Computed values

- Ru₂Ni in Cmme, in the Fe₂Ni lattice: DFT-PBEsol theoretical band gap Eg 0.00 eV
- TiWO₅ in Pmc2₁: DFT-PBE effective mass of electrons 1.01 m_e
- zinc-blende HfC in F4̄3m, P = 12 GPa: DFT-PBEsol (remark: doubtful: the gap is so narrow that the bands may be inverted) effective mass of electrons 0.82 m_e
- Zr₄Cr₃N₇ in C2/m, -3% strain applied along the [100] axis: DFT-PBEsol first-shell Zr bond distance (max.) 2.275 angstrom, average lateral strain 0.702 %
- NiCu₃Al₃ in Cm, -2.25% strain applied along the [010] axis: DFT-PBEsol a 8.738 angstrom, lattice parameter b 3.029 angstrom, c-axis lattice parameter 6.556 angstrom, crystal density 6.331 g cm⁻³, average nearest-neighbor distance 2.478 angstrom, shortest Ni–X distance (X in the first shell) 2.456 angstrom
- InBSb2 in R3m: DFT-PBE lowest Γ-point phonon frequency excluding acoustic modes (imaginary reported as negative) 44.35 1/cm
- PbBi₂SnO₆ in P4/mmm, P = 1.5 GPa: DFT-PBEsol a 4.291 angstrom, c-axis lattice parameter 8.583 angstrom, crystal density 8.823 g cm⁻³, average nearest-neighbor distance 2.321 angstrom, Bi-site bond length averaged over the 6 nearest neighbours 2.146 angstrom
- ordered Mg₀.₃₇₅Zn₀.₆₂₅S₀.₅Se₀.₅ in Pm, -1.5% strain applied along the [010] axis: MACE-MPA-0 (machine-learned potential) energy difference ΔE with respect to the unstrained lattice 1.095 meV atom⁻¹, uniaxial stress σ (positive in tension) -1.018 GPa
- ordered In₀.₇₅Ga₀.₂₅Se₀.₅S₀.₅ in R3m, -1.5% (0001) biaxial strain: DFT (LDA) effective mass of electrons 0.11 m_e
- CrS₂ in P3̄m1, -0.8% (0001) biaxial strain: rev-vdW-DF2 theoretical band gap Eg 0.00 eV
- zinc-blende BeSe in F4̄3m: DFT-PBEsol Voigt–Reuss–Hill shear modulus 53.62 GPa, VRH-averaged elastic modulus E 131.3 GPa, elastic stiffness coefficient c11 130.7 GPa, elastic stiffness coefficient c12 53.69 GPa, elastic stiffness coefficient c44 66.92 GPa
- Mo₂Cu in P3̄m1, in the Co₂Cu lattice: DFT (LDA) density of states within about 0.4 eV of the Fermi energy 0.756 states/eV per atom
- La₂CH₂ in I4̄m2: DFT-r2SCAN ΔHf -0.26 eV per atom
- ordered KTa₀.₅Nb₀.₅O₃ in Fm3̄m: HSE06@PBE theoretical lowest direct bandgap 3.678 eV
- In3Na5O4 in Cm: rev-vdW-DF2 crystal density 3.350 g cm⁻³, average nearest-neighbor distance 2.124 angstrom, a 7.034 angstrom, lattice parameter b 7.283 angstrom, c-axis lattice parameter 10.21 angstrom, conventional unit-cell parameter β 97.34 °
- HfTa₃C₄ in Pm3̄m, P = 5 GPa: DFT-PBE density of states within about 0.2 eV of the Fermi energy 0.282 states/eV per atom